First-principles data

According to HSE, Mg2ZnO3 (P-3m1, no. 164) has a formation energy from the elements of -2.3 eV per atom.
At the r²SCAN level, Sc2Zr (C2/m, no. 12) (remark: the magnetic order is undecided) shows a maximum atomic magnetic moment μ_max of 0.23 μ_B, a saturation magnetization of 0.10 T, a modulus of the electron spin polarization P(E_F) of 29 % and a min(E_non-FM) − E_FM of 2 meV per magnetic atom.
According to r²SCAN, the (100) surface of LaRu2Al10 (Cmcm) has a surface formation energy of 1.4 J m-2.
According to r2SCANh, InAl2Sb3 (Cc, no. 9) has a V/N of 31 Å3/atom.
According to r2SCAN+rVV10, Ca3Au2Bi (Pnma) has a K_0 of 48 GPa.
At the r²SCAN level, LaCuAsO (P4/nmm) (remark: without scattering by electrons; metallic, and in good metals electrons carry most of the heat; the lattice part leaves out scattering by electrons, so may be too high) shows a lattice contribution to the thermal conductivity along a at 300 K (Boltzmann transport, r2SCAN functional) of 5.09 W m-1 K-1, a lattice thermal cond. κ_latt ∥ b (T = 300 K, r2SCAN, Boltzmann eq.) of 5.09 W m-1 K-1, a κ_L along c at 300 K (r2SCAN-BTE) of 1.37 W m-1 K-1, an average LTC at 300 K excluding isotope scattering, from r2SCAN Boltzmann transport calculations of 3.86 W m-1 K-1 and a lattice thermal conductivity along the most conductive direction at 300 K (BTE, r2SCAN) of 5.09 W m-1 K-1.
At the HSE level, Mg7Si8O22(O2) (C2/m, no. 12) shows a computed minimum direct energy gap of 5.68 eV.
At the r2SCAN+U level, CuFeO3 (C2/m, no. 12) shows a ρ of 4.93 g/cm^3 and a formation energy with respect to competing phases of 171 meV atom⁻¹.
According to r2SCAN+U, PbMn4O8 (C2/m, no. 12) has a computed electronic band gap of 0.0 eV.
At the r2SCANh level, ordered Sr0.5Ca1.5LaSbO6 (P1, no. 1) shows a formation energy from the elements of -2.9 eV per atom.
According to optB86b-vdW, BaZnSi (P63/mmc) has a formation energy from the elements of -0.4 eV per atom.
According to r²SCAN, diopside (calcium magnesium metasilicate) (C2/c, no. 15) has a lattice thermal conductivity along the most conductive direction at 300 K (BTE, r2SCAN) of 10.69 W m-1 K-1.
At the r²SCAN level, LiSr3RuO6 (R-3c) shows a V/N of 14 Å3/atom.
At the HSE level, Zn2AsI (I-42d, no. 122) shows a dS/dΩ of the strongest Raman line with ω > 50 cm⁻¹ (HSE06) of 1595.6 10⁻⁹ per cm and steradian, a sum of HSE06 scattering efficiencies of all Raman peaks above 50 cm⁻¹ excluding longitudinal optical phonons of 4861.5 10⁻⁹ per cm and steradian, a strongest-peak-to-total Raman area ratio A_peak/A_total (HSE06) of 33 % and a HSE06 maximum zone-center phonon frequency without the non-analytical term correction of 292 1/cm.
According to r²SCAN, stannite Cu2ZnSiS4 (I-42m) has a net magnetic moment μ of 0.0 μB per atom.
According to r2SCAN+rVV10, AgIn2AsS2 (I-4m2, no. 119) has a ρ of 5.17 g/cm^3, a formation energy with respect to competing phases of 53 meV atom⁻¹ and an energy of cohesion of 3.40 eV per atom.